First-principles data

Crystal  Case  Functional  Remark  Result
amorphous SiO2 with 4.1 OH per nm², carrying the product of O-H* + Mo(PhEt)2 → O-Mo(PhEt)(PhEt·H)*  H2 adsorbed, supercell area of 1.45 nm²  transition-state theory on optB88-vdW//r²SCAN+rVV10  not checked against measurements; one patch of a glass that a learned potential made; the precursor's own reaction is doubtful; the slab has a lower form  Arrhenius activation energy of molecular desorption (250 °C) 0.01 eV; log10 of the rate constant of molecular desorption in s⁻¹ (150 °C) 12.7; log10 of the rate constant of molecular desorption in s⁻¹ (250 °C) 12.7; log10 of the rate constant of molecular desorption in s⁻¹ (350 °C) 12.7; log10 of the rate constant of molecular desorption in s⁻¹ (450 °C) 12.7
amorphous Si₃N₄ film surface with NH₂ and NH site densities of 4.3 and 4.3 nm⁻², respectively  tricarbonyl(cycloheptatriene)molybdenum adsorbed on a full inhibitor layer of acetylacetone (enol) (bound by Hacac + NH2* → C5H7O2* + NH3; 3.4 per nm²), less one molecule per cell,, supercell area of 1.16 nm²  transition-state theory on HSE06-D3(BJ)//r²SCAN+rVV10  not checked against measurements; one patch of a glass that a learned potential made; the slab has a lower form; with estimated vibrations  Arrhenius activation energy of molecular desorption (250 °C) 0.59 eV; log10 of the rate constant of molecular desorption in s⁻¹ (150 °C) 10.8; log10 of the rate constant of molecular desorption in s⁻¹ (250 °C) 12.2; log10 of the rate constant of molecular desorption in s⁻¹ (350 °C) 13.1